First-principles data

optB86b-vdW predicts that a 5-layer stack of WS2 in AbA CaC BcB CbC BaB stacking (sites lettered from the bottom, anions in capitals) (remark: not checked against measurements) has a van der Waals gap between the facing atomic planes of layers 1 and 2 from the bottom of 3.067 Å, a van der Waals gap between the facing atomic planes of layers 2 and 3 from the bottom of 3.065 Å, a van der Waals gap between the facing atomic planes of layers 3 and 4 from the bottom of 3.074 Å and a van der Waals gap between the facing atomic planes of layers 4 and 5 from the bottom of 3.067 Å.